Mg4TlBi3 (space group P4/mmm) / r2SCAN / theoretical density: 6.18 g cm⁻³ / E_compound − E_competing phases: 13 meV per atom / cohesive energy E_c: 2.23 eV atom⁻¹